First-principles data

- Ba$_2$SrSi$_6$N$_2$O$_{12}$ (No. 143): GGA-PBEsol theoretical minimum direct energy gap 4.905 eV
- ReMoS$_2$Te$_2$ (No. 156): PBE+D3(BJ) density of states within about 0.2 eV of the Fermi energy 0.468 states/eV per atom, orientationally averaged unscreened plasma frequency 2.071 eV, ħω_p,ab 2.501 eV, c-axis unscreened plasma energy 0.590 eV, orientation-averaged ρλ product 30.52 10⁻¹⁶ Ω m², product of resistivity and electron mean free path in the ab plane 20.98 10⁻¹⁶ Ω m²
- NiB2O4F (P32): PBE+U unit-cell parameter a 6.783 angstrom, c lattice constant 6.093 angstrom
- Ba$_2$HfO$_4$ (No. 139): GW (G0W0@PBEsol) theoretical VBM–CBM gap 4.9 eV
- Ta$_3$Nb$_3$CN$_5$ (No. 8), biaxial ε$_∥$ = -0.8%, (001) plane: GGA-PBEsol volume 10 Å³ per atom
- ordered Ta$_{0.5}$Nb$_{0.5}$Co$_3$ (No. 123), biaxial ε$_∥$ = +1.6%, (001) plane: DFT-LDA density of states within about 0.2 eV of the Fermi energy 1.112 states/eV per atom
- Ba$_3$Zr$_2$SnO$_9$ (No. 164): rigid-ion Morse (force field) C$_{44}$ 107.8 GPa, Poisson's ratio (Voigt–Reuss–Hill average) 0.257, longitudinal wave velocity of the polycrystalline aggregate 6.791 km s⁻¹, transverse elastic wave velocity in the polycrystal 3.884 km s⁻¹, Debye temperature from elastic constants 526.6 K
- tetragonal SrZrO3 (I4/mcm): GGA-PBEsol conduction-band effective mass 0.68 m_e
- ordered AlAs$_{0.8}$Sb$_{0.2}$ (No. 119): GGA-PBEsol unit-cell parameter a 4.091 angstrom, c lattice constant 28.82 angstrom, D$_{calc}$ 3.830 g cm⁻³, average nearest-neighbor distance 2.489 angstrom, shortest center-to-vertex distance in the Al coordination polyhedron 2.474 angstrom, maximum distance from Al to its first-shell neighbors 2.616 angstrom
- ordered SrTi$_{0.5}$Zr$_{0.5}$O$_3$ (No. 87): SevenNet-l3i5 (machine-learned potential) formation energy from the elements -3.2 eV/atom
- ordered PbZr$_{0.5}$Ti$_{0.5}$O$_3$ (No. 25), biaxial ε$_∥$ = -1%, (100) plane: DFT-LDA theoretical minimum direct energy gap 2.178 eV
- tetragonal PbTiO3 (P4mm), +2.4% biaxial strain in the (001) plane, other dimensions held: GGA-PBEsol theoretical minimum direct energy gap 2.133 eV
- La$_4$MgOS$_6$ (No. 186): GGA-PBE D$_{calc}$ 4.843 g cm⁻³, average nearest-neighbor distance 2.560 angstrom, unit-cell parameter a 9.552 angstrom, c lattice constant 6.841 angstrom, mean Mg-site bond distance (CN = 3) 2.573 angstrom
- rocksalt hafnium(III) nitride, biaxial ε$_∥$ = -1.2%, (001) plane: GGA-PBEsol density of states within about 0.2 eV of the Fermi energy 0.291 states/eV per atom, mean Fermi velocity ⟨v$_F$⟩ 11.15 10⁵ m/s, E$_{strained}$ − E$_{unstrained}$ 7.768 meV/atom, average in-plane stress (σ$_{xx}$ + σ$_{yy}$)/2 (tensile > 0) -9.347 GPa
- β-trisilicon tetranitride, biaxial ε$_∥$ = +2%, (0001) plane: HSE06@PBE theoretical VBM–CBM gap 5.7 eV; vs expt.: unstrained Si3N4 (amorphous): band gap 5.0 eV (approximate value)
- α-dilithium oxide: r2SCAN+D3(BJ) hole effective mass m$_h$* harmonically averaged over directions 1.380 m_e
- ordered Sn$_{0.5}$Si$_{0.5}$O$_2$ (No. 216): HSE06@PBE theoretical minimum direct energy gap 4.919 eV
- FePtGe2 (P21), -2.4% biaxial strain in the (001) plane: r²SCAN largest single-site spin moment (m$_{max}$) 2.358 μB
- FeScO$_3$ (No. 155): rigid-ion Morse (force field) (remark: not the ground state) bulk modulus B$_0$ 221 GPa
- NiPd (No. 166), fixed NiFe cell: r²SCAN magnetization M 0.5 μB/atom
- sulvanite copper tantalum telluride: GGA-PBE (remark: without LO-TO splitting) highest Γ-point phonon frequency 217 cm-1
- rocksalt silver monochloride, biaxial ε$_∥$ = -0.5%, (001) plane: GFN1-xTB (tight binding) E$_{strained}$ − E$_{unstrained}$ 0.381 meV/atom, average in-plane stress (σ$_{xx}$ + σ$_{yy}$)/2 (tensile > 0) -0.591 GPa
- As$_2$SeTe$_2$ (No. 166): PBE+D3(BJ) D$_{calc}$ 6.305 g cm⁻³, average nearest-neighbor distance 2.805 angstrom, unit-cell parameter a 3.948 angstrom, c lattice constant 28.33 angstrom, shortest Te–X distance (X any atom) 2.803 angstrom
- Hf2ZrSnS8 (I-42m): SevenNet-0+D3(BJ) (machine-learned potential) volume 20 Å³ per atom
- ordered Cd$_{0.5}$Zn$_{0.5}$O (No. 160): PET-OMAD-S (machine-learned potential) (remark: without LO-TO splitting) highest Γ-point phonon frequency 538 cm-1
- Mg2CdSnO4 (Pm), at 4 GPa: rev-vdW-DF2 (remark: doubtful: the cells may differ in a second way, such as a distortion that only some of them made, so their differences needn't come from the stated change) conduction-band effective mass 0.52 m_e
- Ti$_3$Nb$_2$N$_5$ (No. 71), biaxial ε$_∥$ = +2%, (001) plane: r²SCAN unit-cell parameter a 3.082 angstrom, b-axis length 4.400 angstrom, c lattice constant 15.14 angstrom, D$_{calc}$ 6.461 g cm⁻³, average nearest-neighbor distance 2.142 angstrom, shortest center-to-vertex distance in the N coordination polyhedron 2.126 angstrom
- zirconium disulphide, two-dimensional crystal, uniaxial strain ε$_{yy}$ = +4.8%, y in-plane and ⊥ shortest lattice vector: HSE06@PBE theoretical minimum direct energy gap 2.517 eV
- β-quartz silicon(IV) oxide, uniaxially strained by -0.5% along [0001]: HSE theoretical VBM–CBM gap 7.5 eV; vs expt.: unstrained SiO2 (phase not stated): band gap 9.0 eV (indirect)
- ordered CdS$_{0.5}$Se$_{0.5}$ (No. 129): PET-MAD-S 1.6 (machine-learned potential) (remark: doubtful: it includes the strain energy of another functional's geometry) formation energy from the elements -0.7 eV/atom
- Sr$_2$TiSnO$_6$ (No. 87), 2.5 GPa: PET-OMat-S (machine-learned potential) volume 13 Å³ per atom
- gallium monotelluride, two-dimensional crystal, fixed GaSe cell: PBEsol+D3 hole effective mass m$_h$* harmonically averaged over directions 0.168 m_e